{"compound": "one Zn atom on free-standing monolayer 1H-MoS2 with Re in place of one Mo", "system": "where it lands, in a periodic sheet of 81 atoms", "method": "r2SCAN+rVV10", "remark": "the spin state depends on the k-mesh", "highest filled level relative to the vacuum (on the atom's side) [eV]": -4.59, "lowest empty level relative to the vacuum (on the atom's side) [eV]": -4.41}
{"compound": "one sodium atom on free-standing monolayer 1H-MoS2 with a vacancy of one molybdenum and all its six sulfur neighbours", "system": "adatom binding site, substrate supercell of 74 atoms", "method": "r2SCAN+rVV10", "highest filled level relative to the vacuum (on the atom's side) [eV]": -5.60, "lowest empty level relative to the vacuum (on the atom's side) [eV]": -5.24}